DFT results

* AlO(NO3) (space group P63/m): r2SCAN formation energy per atom -1.4 eV atom⁻¹
* Fe(SCN)2 (space group C2/m): r2SCAN+rVV10 formation energy per atom 0.1 eV atom⁻¹
* Sc2FeRh (space group Fm-3m): r2SCAN formation energy per atom -0.5 eV atom⁻¹
* Y2Si5 (space group I41/amd): r2SCAN formation energy per atom -0.4 eV atom⁻¹
* Ru6Si (space group P21/m): r2SCAN formation energy per atom -0.1 eV atom⁻¹
* SrInO2(NO2) (space group P21/c): r2SCAN formation energy per atom -1.6 eV atom⁻¹
* SrZnNiO3 (space group Cmcm): r2SCAN+U formation energy per atom -1.8 eV atom⁻¹
* TiAsO3 (space group C2): r2SCAN+U+rVV10 formation energy per atom -2.4 eV atom⁻¹
* CsCoO2 (space group Fdd2): r2SCAN+U formation energy per atom -1.4 eV atom⁻¹
* Cu4Si3 (space group I4/mmm): r2SCAN formation energy per atom 0.1 eV atom⁻¹
* La3MoS6 (space group Pnnm): r2SCAN+rVV10 formation energy per atom -2.1 eV atom⁻¹
* WSb2F (space group Pmmn): r2SCAN+rVV10 formation energy per atom -0.5 eV atom⁻¹
* Ni3Pd5Cu4 (space group P4/mmm): r2SCAN formation energy per atom -0.1 eV atom⁻¹
* WNi3P4 (space group C2/m): r2SCAN+rVV10 formation energy per atom -0.4 eV atom⁻¹
* Na2La2Sb2O (space group I4/mmm): r2SCAN formation energy per atom -1.5 eV atom⁻¹
* NaV6O15 (space group Cm): r2SCAN formation energy per atom -2.5 eV atom⁻¹ [expt.: NaV6O15 (C2/m): formation enthalpy -2.365 eV/atom (298 K)]
* K2Co2Si2O7(O2) (space group P-1): r2SCAN formation energy per atom -2.0 eV atom⁻¹
* BaO (baria) (space group P63mc): r2SCAN formation energy per atom -2.7 eV atom⁻¹ [expt.: BaO (Fm-3m): formation enthalpy -558 kJ/mol (298 K)]
* MnAu6Zn (space group C2/m): r2SCAN formation energy per atom -0.2 eV atom⁻¹
* GeW2O7 (space group C2): r2SCAN+U+rVV10 formation energy per atom -2.0 eV atom⁻¹
* Pt3InAs5 (space group P-3): r2SCAN+rVV10 formation energy per atom -0.5 eV atom⁻¹
* AuTaSbS5 (space group P-1): r2SCAN+rVV10 formation energy per atom -0.5 eV atom⁻¹
* W4B6O15 (space group R3): r2SCAN+U formation energy per atom -2.2 eV atom⁻¹
* CuMnTeO6 (space group Pna21): r2SCAN+U formation energy per atom -1.3 eV atom⁻¹